Computed values

We ran DFT-HSE06 on Zn-Nb co-doped wurtzite GaN with 25% Zn and 12.5% Nb on the cation sites (single-domain, fully relaxed Ga30Zn12Nb6N48 supercell, one special quasi-random structure) (remark: not checked against measurements) and found that its piezoelectric stress coefficient e33 is 0.96 C/m2, its piezoelectric stress coefficient e31 is -0.32 C/m2, its piezoelectric stress coefficient e15 is -0.18 C/m2 and its e31,f is -0.65 C/m2.
When Nb on the In site in ZnInGaO4 [R3m] (chemical potentials referenced to the elemental phases) is calculated with r2SCAN with HSE06 band edges (remark: not checked against measurements), the formation energy with the Fermi level at midgap is -4.16 eV and the equilibrium charge state for a mid-gap Fermi level is 2 e.
We ran PBE0-D3(BJ) on r2SCAN+rVV10 geometries on the reaction Si-O + H2O → Si-OH + H-O of one molecule with one Si-O bond in borosilicate glass with an atomic ratio B:Si = 4:15 (modeled as Si30B8O72) (a single typical 1.63 Å bond between the attacked Si (bound to 4 O) and the leaving O (bound to 2 Si, bond angle 124°)) (remark: not checked against measurements; the glass is a bond-switching model) and found that its initial-state energy (molecule next to the bond) referenced to the free gas and the bare glass is -0.52 eV.
We ran B2GP-PLYP-D3(BJ)//ωB97X-D3(BJ) on the gas-phase dissociative electron attachment e⁻ + Ta(NMe2)5 → Ta(NMe2)4 + NMe2⁻ (remark: not checked against measurements) and found that its reaction threshold energy from thermochemistry at 0 K is 2.58 eV.
When the model's 10 O atoms bonded to two Hf and one Si in the amorphous SiO2 in a stack of amorphous HfO2 on an amorphous SiO2 substrate (structural model 2) is calculated with PBEsol on HSE06 geometries (remark: atoms' shifts narrowly missed their lab check; one small model of the interface; includes this model's interface dipole), the mean O 1s chemical shift (initial state) from the average binding energy in the bulk-like region of the amorphous HfO2 is 0.19 eV, the lowest initial-state O 1s BE shift with respect to the average line position inside the a-HfO2 is -0.32 eV and the maximum initial-state O 1s XPS chemical shift, measured from the mean peak position inside the amorphous HfO2 is 0.65 eV.
We ran scalar-relativistic Hartree-Fock on the Co–Sn pair (neutral atoms, isolated) (lowest electronic state found, relative to the separated-atom limit) (remark: not checked against measurements) and found that its interaction energy at a separation of 1.3 Å is 45.44 eV, its interaction energy at a separation of 1.4 Å is 30.05 eV, its interaction energy at a separation of 1.5 Å is 20.23 eV, its interaction energy at a separation of 1.6 Å is 13.83 eV, its interaction energy at a separation of 1.8 Å is 6.322 eV and its interaction energy at a separation of 2 Å is 2.500 eV.
When an adlayer of atomic O on Ru(0001) (1.02 nm² cell) is calculated with optB88-vdW//rev-vdW-DF2, the adsorbate formation energy averaged over the layer, 1.0 nm⁻², with the chemical potential set by O2(g) is -3.07 eV, the adsorbate formation energy averaged over the layer, 3.9 nm⁻², with the chemical potential set by O2(g) is -3.04 eV, the adsorbate formation energy averaged over the layer, 5.9 nm⁻², with the chemical potential set by O2(g) is -2.87 eV, the adsorbate formation energy averaged over the layer, 7.9 nm⁻², with the chemical potential set by O2(g) is -2.75 eV, the adsorbate formation energy averaged over the layer, 9.8 nm⁻², with the chemical potential set by O2(g) is -2.62 eV and the adsorbate formation energy averaged over the layer, 11.8 nm⁻², with the chemical potential set by O2(g) is -2.52 eV.
We ran PBE0-D3(BJ) on the gas-phase reaction PH2(NHtBu) → PH + tBuNH2 and found that its transition-state imaginary wavenumber (magnitude) is 1526 cm-1, its breaking P-H bond length in the transition state is 1.596 Å, its breaking P-N bond length in the transition state is 1.886 Å and its interatomic distance between nitrogen and hydrogen in the transition state, for the bond that forms is 1.289 Å.
We ran r2SCAN+rVV10 on Ag_3 on Si(111):CH3, one CH3 per outermost Si atom (lowest total energy among the structures sampled, no cluster-surface reaction) (remark: this method missed its lab check) and found that its binding energy per atom relative to isolated adatoms (positive = bound) is 0.93 eV, its energy per metal atom referenced to the bulk phase of the metal is 1.99 eV and its per-atom atomization energy of the supported cluster, to free atoms and the bare surface is 1.18 eV.
When the reaction PH3(g) → PH2* + H* (dissociative adsorption; PH2 goes to the Si atom and H to the As atom) at the two atoms of one dimer (bare Si and bare As) on adsorbate-free Si(001)-(2×1) (slab model with a 2.36 nm² lateral cell) is calculated with r2SCAN+rVV10 (remark: this method missed its lab check on barriers; a higher saddle may lie on the way; the adsorbed state is at another site), the activation barrier from the adsorbed state is 1.33 eV.
When the complex formed by a vacant Ga site and P on the N site in GaN (ground-state structure at each charge state q) is calculated with DD-r2SCAN (remark: not checked against measurements), the relaxation volume for q = -3, EF at the VBM is 12.4 Å³, the relaxation volume in charge state -3 with the Fermi level at the conduction band minimum is -5.7 Å³, the change in formation energy per unit tensile biaxial strain in the (001) plane for charge state -3 with the Fermi level at the valence band maximum is -148 meV/%, the lowest slope of formation energy vs. tensile strain among defect orientations, uniaxial stress along [100], charge -3, Fermi level at the valence band maximum is -67 meV/% and the max. dE_f/dε over orientations (uniaxial stress ∥ [100], tensile ε > 0, q = -3, EF = E_VBM) is -41 meV/%.
We ran r2SCAN on HSE06 geometries on Nb on the Si site in quartz (SiO2) [P3221] (charge -1, spin 1, about C2 symmetry, nucleus: O with 2 Si at 1.60 to 1.63 Å, 3.52 Å from the atom with the most spin, mean of 2 alike) (remark: in a test radical the isotropic part was over 25% off the all-electron value) and found that its isotropic ¹⁷O hyperfine constant A_iso is -4.46 MHz and its anisotropic part b of the ¹⁷O hyperfine interaction (A∥ = a_iso + 2b) is -0.37 MHz.
We ran LAK with a full core hole on r2SCAN geometries on an O atom (of a hydroxyl; neighbours Zn at 2.04 Å (which has 4 O), In at 2.14 Å (6 O), Ga at 2.18 Å (5 O); H at 1.022 Å; 1.02 Å from the defect) at interstitial H (charge +1; as a hydroxyl; nearest metals Zn at 2.4 Å, Ga at 2.5 Å, In at 2.6 Å, In at 2.7 Å and In at 2.7 Å) in amorphous indium gallium zinc oxide with an atomic ratio of In:Ga:Zn = 2:1:1 (remark: such values missed their lab check; a learned potential made the glass) and found that its E_onset(with defect) − E_onset(without defect) for the same atom's O K-edge absorption is 1.83 eV and its O K-edge NEXAFS centroid shift referenced to the same atom without the defect is 0.94 eV.
We ran DFT-r2SCAN on a freestanding (110) thin film (t = 0.91 nm) of MoSi2 [I4/mmm] (d = 4 ML, current parallel to [1-10], T = 300 K) (remark: not checked against measurements) and found that its G_ball/W (ΔEF = -0.2 eV) is 5.54 G₀/nm, its G_ball/W (ΔEF = -0.1 eV) is 5.05 G₀/nm, its G_ball/W (ΔEF = +0.1 eV) is 5.37 G₀/nm and its G_ball/W (ΔEF = +0.2 eV) is 5.59 G₀/nm.
When an O vacancy with added 2 H near the interface of amorphous Al2O3 on amorphous InGa3Zn2O8 (4.9 Å into the amorphous InGa3Zn2O8 from interface 1) is calculated with DFT-HSE06 (remark: one site in one model; a lower structure may be missing; the passivant doesn't stay bonded at the defect; a nearby site is lower; a lower state of another sort isn't counted; includes a wider rearrangement of the stack; an unsure charge correction; not checked against measurements), the total detachment energy of 2 H to free atoms, Fermi level at the valence band edge of amorphous InGa3Zn2O8 is 10.92 eV and the −ΔE for the capture of 2 free H atoms, EF at midgap of a-InGa3Zn2O8 is 8.06 eV.
When Ca on the In site in InAs (N_defect = 1e20 cm^-3, charge state -1, free-carrier scattering omitted) is calculated with HSE06 (partly with r2SCAN force constants) + T-matrix and Boltzmann transport (remark: the same calculation in r2SCAN missed its lab check on dopants that give free carriers), the average mass-only phonon-defect scattering rate at 0.5 THz is 0.023 ns⁻¹, the average mass-only phonon-defect scattering rate at 1 THz is 0.48 ns⁻¹, the average mass-only phonon-defect scattering rate at 1.5 THz is 4.9 ns⁻¹ and the average mass-only phonon-defect scattering rate at 2 THz is 31 ns⁻¹.
We ran transition-state theory on HSE06-D3(BJ)//r2SCAN+rVV10 on the reaction N-H* + Hf(NEtMe)4 → N-Hf(NEtMe)3* + HNEtMe (Hf(NEtMe)4 = tetrakis(ethylmethylamido)hafnium) at a full inhibitor layer of acetylacetone (enol) (bound by Hacac + NH2* → C5H7O2* + NH3; 3.4 per nm²) on amorphous Si3N4 surface with 4.3 NH2 nm⁻² and 4.3 NH nm⁻² (at a gas pressure of 10 Pa, in a 1.16 nm² simulation cell) (remark: not checked against measurements; from a constrained structure, not a true saddle; its edge-sharing tetrahedra may be unusually reactive; one patch of a glass that a learned potential made; the slab has a lower form; with estimated vibrations) and found that its log10 of the rate constant from the adsorbed state in s⁻¹ at 250 °C is -63.5.
When wurtzite Ga0.75Sc0.25N with oxygen substituted on 12.5% of anion sites and a compensating cation-vacancy concentration of 4.17% of cation sites (fully relaxed, single Ga34Sc12N42O6 SQS) is calculated with r2SCAN+rVV10, the mean Ga charge state from Bader partitioning, positive for electron loss is 1.68 e, the mean Sc charge state from Bader partitioning, positive for electron loss is 1.91 e, the mean N charge state from Bader partitioning, positive for electron loss is -1.71 e and the mean O charge state from Bader partitioning, positive for electron loss is -1.36 e.
We ran r2SCAN+rVV10 on rev-vdW-DF2 geometries on an ordered monolayer of the phosphonic acid C11H23O3P (R-PO(OH)2 → RPO3H* + H*, R = undec-10-enyl, H* on a surface anion) on bare monoclinic HfO2(-111) (2.29 molecules per nm², 1 per cell) (remark: this kind of calculation missed its lab check; such changes were mostly too negative; protons moved, so the layer isn't quite the equation's product) and found that its change in work function after coating, taken as the vacuum-level step with band bending neglected is -1.08 eV.
We ran optB88-vdW//rev-vdW-DF2 on the reaction AlBr3* → AlBr2* + Br* on W(110) (remark: the same calculation in rev-vdW-DF2 missed its lab check; a pose with a barely broken bond is lower) and found that its intrinsic activation energy of the surface step, from the adsorbed reactant is 0.01 eV.
We ran ωB97M-V//ωB97X-D3(BJ) on the gas-phase dissociation Ir(C5Me5)(CO)2⁺ → Ir(CO)2 + C5Me5⁺ (remark: not checked against measurements) and found that its E_diss at 0 K is 4.26 eV.
When the Na–Ag pair (neutral atoms, isolated) (lowest electronic state found, relative to the separated-atom limit) is calculated with scalar-relativistic ωB97M-V (remark: not checked against measurements), the interaction energy at a separation of 0.2 Å is 9482.2 eV, the interaction energy at a separation of 0.25 Å is 5824.1 eV, the interaction energy at a separation of 0.3 Å is 3817.1 eV, the interaction energy at a separation of 0.35 Å is 2649.0 eV, the interaction energy at a separation of 0.4 Å is 1907.2 eV and the interaction energy at a separation of 0.45 Å is 1382.5 eV.
We ran DFT-r2SCAN on a Ga atom (neighbours O at 1.79, 1.82 and 1.83 Å; H at 1.84 Å; nearest metal In at 3.15 Å; 1.84 Å from the defect) at an O vacancy holding one H (charge +1; as H on metal; the missing O was bonded to 2 Ga and 1 Zn; nearest metals Zn at 1.9 Å, Ga at 1.9 Å, Ga at 1.9 Å, Ga at 3.2 Å and Ga at 3.4 Å) in amorphous indium gallium zinc oxide with an atomic ratio of In:Ga:Zn = 1:1:4 (remark: not checked against measurements; a learned potential made the glass; without the cell's charged background, about 0.2 eV higher per unit of positive charge; with the core hole its sign may differ) and found that its initial-state Ga 1s binding energy relative to the average for gallium in the defect-free film is 0.53 eV and its change in the atom's initial-state Ga 1s binding energy on introducing the defect is 0.80 eV.
When NO* → N* + O* on the Si-terminated IrSi(011) surface (b < a < c setting) is calculated with rev-vdW-DF2 (remark: this method missed its lab check), the intrinsic activation energy of the surface step, from the adsorbed reactant is 0.43 eV.